First-principles data

Calculations on layered LiCrO2 (ion: O, by: vacancy, directions: 1) with HSE06 (on a learned potential's structures, which DFT didn't relax again where its forces were small, with any size correction from that potential's own relaxations, and in HSE06's lattice) (remark: here with no correction for the supercell's size) yield a V_O hopping barrier E_mig for the easiest percolating pathway at the HSE06 level of 1.95 eV. With HSE06 (on a learned potential's structures, which DFT didn't relax again where its forces were small, with any size correction from that potential's own relaxations, and in HSE06's lattice), we obtain for MgVO2 [R-3m] (ion: O, by: vacancy, directions: 1) a V_O hopping barrier E_mig for the easiest percolating pathway at the HSE06 level of 3.09 eV.